When yttrium at the hafnium position in ZrHfO4 (Pc) (polar orthorhombic phase, Hf and Zr in alternate (001) planes, charge 0, spin 1/2, about C1 symmetry, nucleus: O with 1 Hf at 2.02 Å, 1 Zr at 2.14 Å and 1 Y at 2.43 Å, 2.36 Å from the atom with the most spin) is calculated with HSE (remark: a lower, rearranged state exists; the defect's images may have set the spin's place), the a_iso(¹⁷O) is -38.7 MHz, the ¹⁷O dipolar hyperfine coupling T (A∥ = a_iso + 2T) is -52.7 MHz, the nuclear quadrupole coupling constant of ¹⁷O is -5.32 MHz, the asymmetry of the EFG tensor is 0.50, the spin-up minus spin-down electron count in the atom's Voronoi cell is 0.326 electrons and the Ns↑ − Ns↓ in the atom's PAW sphere is 0.007 electrons.

We ran r2SCAN on HSE06 geometries on the complex formed by fluorine at the oxygen position and magnesium at the zirconium position in baddeleyite (ZrO2) (charge 0, spin 1/2, on the O site with 3 Zr at a mean 2.09 Å, about C1 symmetry, nucleus: Zr with 7 O at 2.03 to 2.26 Å, 2.2 Å from the atom with the most spin) (remark: this charge is never the stable one; the isotropic part lacks core polarization; in a test radical the isotropic part was over 25% off the all-electron value) and found that its ⁹¹Zr anisotropic hyperfine coupling constant b (A∥ = a + 2b) is 0.57 MHz.

When an adatom of N on free-standing monolayer MoSi2N4 is calculated with HSE (remark: such values missed their lab check), the donor level (+1/0) above Ev is 0.18 eV, the donor level (+1/0) below Ec is 2.11 eV, the (+1/0) transition level referenced to vacuum is -5.62 eV, the acceptor level (0/-1) above Ev is 1.19 eV, the acceptor level (0/-1) below Ec is 1.10 eV and the (0/-1) transition level referenced to vacuum is -4.61 eV.

We ran rev-vdW-DF2 on Rh substituting for one Ru atom 2.3 Å beneath the stepped Ru(10-15) surface (remark: this method missed its lab check on pure metals) and found that its formation energy of substitutional Rh on the Ru site (referenced to the elemental solids) is 0.11 eV and its ΔE_seg (this site minus the equivalent site at 3.9 Å depth) is 0.13 eV.

We ran r²SCAN on a complex of hydrogen with silicon-site titanium close to where Si4O5N2 meets (001)-oriented Si (3.1 Å from interface 1 on the Si side) (remark: one site in one model; not checked against measurements) and found that its energy released on capture of an interstitial H atom from 5.5 Å inside the Si with the Fermi level midway between the VBM and CBM of Si is 1.04 eV and its binding energy with respect to the hydrogen interstitial 5.5 Å deep in the silicon (positive when bound) for a Fermi level at the silicon conduction band edge is 1.22 eV.

When a single W adatom on Cu(100) with Ir in a quarter of its top layer is calculated with r2SCAN+rVV10 (remark: a lower site may have been missed; the adatom is metastable, as it's lower once it enters or rearranges the surface; the adatom is partly embedded, or the surface buckles under it; the added element's arrangement is assumed), the adatom–Ir bond length (shortest) at the most stable site is 2.28 angstrom, the zad − z_top(clean) at the lowest-energy site is 1.48 angstrom, the Bader charge q in the most favorable site is 0.53 e and the abs(ms) of the adatom from Hirshfeld partitioning, lowest-energy adsorption site is 1.67 μ_B.

We ran HSE06 at r2SCAN's lattice on the complex formed by manganese at the gallium position and phosphorus at the nitrogen position in GaN (charge +1, Cs but nearly C3v symmetry, local vibrational mode: the 2nd highest of 3, in a phonon gap) (remark: its lab check passed, but had no case like this) and found that its harmonic frequency is 435 cm⁻¹.

We ran HSE on the complex formed by sulfur at the arsenic position and a hydrogen interstitial defect in CuAu-I ordered GaInAs2 (P-4m2) (alloy with ordered site occupancies, energetically preferred defect structure taken separately for each charge) (remark: the pair may not be bound; not checked against measurements) and found that its lowest principal value of the defect elastic dipole, q = +2, Fermi energy at the valence-band maximum (expansion positive) is 1.2 eV, its intermediate principal component of the defect elastic dipole in charge state +2, Fermi energy at the valence-band maximum, positive for a defect that expands the host is 5.6 eV and its largest principal value of the elastic dipole tensor in charge state +2 with the Fermi level at the VBM (positive for lattice expansion) is 11.0 eV.

When a surface Ta atom (bonded to 5 O, and to N of the adsorbate; 3.7 Å below the adsorbate-free surface's top heavy atom) beside intact adsorbed pyridine on a-Ta2O5 (4.7 OH/nm²) (surface concentration Γ = 0.79 nm⁻²) is calculated with r2SCAN+rVV10 (remark: one small patch, and a learned potential made the glass; the surface is metastable, as it has a lower form), the minimum bond distance r_min(Ta–O) is 1.90 angstrom, the max. Ta-O bond distance is 1.98 angstrom and the d(Ta–N_ads) is 2.33 angstrom.

When the complex formed by carbon at the silicon position and titanium at the silicon position in β-Si3N4 (lowest-energy configuration for each charge state) is calculated with HSE (remark: the supercell may bias an open shell's anisotropy; not checked against measurements), the E_f(strained) − E_f(unstrained) for q = +1 at EF = E_VBM, hydrostatic ΔV/V0 = -1.5% is 43 meV, the E_f(strained) − E_f(unstrained) for q = +1 at EF = E_VBM, hydrostatic ΔV/V0 = +1.5% is -53 meV, the ΔE_form (-2% biaxial strain, (001) plane, q = +1, EF at VBM) is 208 meV, the ΔE_form (+2% biaxial strain, (001) plane, q = +1, EF at VBM) is -392 meV, the strain-induced shift in formation energy for the lowest-energy defect orientation, uniaxial stress along [100], -1% strain, q = +1, EF = E_VBM is -88 meV and the strain-induced shift in formation energy for the lowest-energy defect orientation, uniaxial stress along [100], +1% strain, q = +1, EF = E_VBM is -155 meV.

When interstitial O in non-crystalline In-Zn oxide of metal ratio In:Zn = 1:3 (mean over sites, EF = E_CBM, vs. ½O2) is calculated with r²SCAN (remark: a learned potential made the glass; not checked against measurements, and a related check on crystals missed), the defect formation energy, q = -2 is -0.21 eV.

We ran r2SCAN on r2SCAN+rVV10 geometries on an N atom (bonded to 2 C and In, and to Ga of the surface; one of 2 alike) of intact adsorbed In(NMe2)3 on a-InGaZnO4 (6.9 OH/nm²) (surface concentration Γ = 0.86 nm⁻²) (remark: one small patch, and a learned potential made the glass; the surface is metastable, as it has a lower form) and found that its Bader effective charge of nitrogen in the ground state is -1.26 e, its Bader charge on N in the core-hole state, including the charge of the hole is -1.20 e and its gain in QTAIM electron population of the adsorbate due to the core hole (exaggerates the charge transfer) is 0.25.